ordered CuGaSe₀.₅S₁.₅ in C2, No. 5, copper-site chromium (Cr_Cu)
functional: DD-RSH-CAM
E(0/+1) - E_VBM: 1.52 eV
E_CBM - E(0/+1): 1.00 eV

stibnite-type BiSbSe₃, bismuth interstitial (Biᵢ)
functional: HSE06
E(+1/+3) - E_VBM: 0.81 eV
E_CBM - E(+1/+3): 0.53 eV

Ti(SeO3)2 in P21/c, N on O's site, site 4e at 0.26 0.16 0.17
functional: r2SCAN with HSE06 band edges
remark: further charges may be stable
E(-1/+3) - E_VBM: 1.76 eV
E_CBM - E(-1/+3): 2.26 eV

RbLaW2O8 in C2/m, W on La's site
functional: r2SCAN with HSE06 band edges
E(+2/+3) - E_VBM: 3.06 eV
E_CBM - E(+2/+3): 2.14 eV
E(+1/+2) - E_VBM: 3.49 eV
E_CBM - E(+1/+2): 1.71 eV
E(0/+1) - E_VBM: 3.95 eV
E_CBM - E(0/+1): 1.25 eV

β-Al₂TiO₅, titanium-site cobalt (Co_Ti)
functional: HSE06
remark: further charges may be stable
E(0/+3) - E_VBM: 0.68 eV
E_CBM - E(0/+3): 4.07 eV

chalcopyrite AgGaSe₂, gallium interstitial (Gaᵢ)
functional: r2SCAN+rVV10 with HSE06 band edges
remark: further charges may be stable
E(+1/+3) - E_VBM: 0.36 eV
E_CBM - E(+1/+3): 1.08 eV

GeTa₂O₆ in Cc, No. 9, tantalum-site tungsten (W_Ta), crystallographic site 4a located at 0.33, 0.25, 0.03
functional: r2SCAN with HSE06 band edges
E(0/+1) - E_VBM: 2.25 eV
E_CBM - E(0/+1): 1.05 eV
E(-1/0) - E_VBM: 2.67 eV
E_CBM - E(-1/0): 0.63 eV

orthorhombic BaTiO₃, oxygen interstitial (Oᵢ)
functional: HSE06
remark: further charges may be stable; By its imaginary polar vibration the perfect crystal would distort at 0 K, and these numbers are for the undistorted form
E(0/+1) - E_VBM: 0.68 eV
E_CBM - E(0/+1): 3.23 eV
E(-2/0) - E_VBM: 2.83 eV
E_CBM - E(-2/0): 1.09 eV

SbAsTeSe₂ in R3m, No. 160, antimony-site tin (Sn_Sb)
functional: HSE06
E(-1/+1) - E_VBM: 0.16 eV
E_CBM - E(-1/+1): 0.33 eV

LaSb₃O₉ in Cmcm, No. 63, antimony-site tungsten (W_Sb), on the 8f position with (x, y, z) = (0, 0.38, 0.59)
functional: r2SCAN with HSE06 band edges
remark: further charges may be stable
E(0/+1) - E_VBM: 3.16 eV
E_CBM - E(0/+1): 0.35 eV

Cd₂B₂O₅ in P1̄, No. 2, boron interstitial (Bᵢ)
functional: r2SCAN with HSE06 band edges
remark: further charges may be stable
E(+1/+3) - E_VBM: 3.13 eV
E_CBM - E(+1/+3): 1.23 eV

Nb2O5 in P1, S on O's site, site 1a at 0.62 0.4 0.85
functional: r2SCAN with HSE06 band edges
remark: further charges may be stable
E(0/+2) - E_VBM: 2.04 eV
E_CBM - E(0/+2): 1.01 eV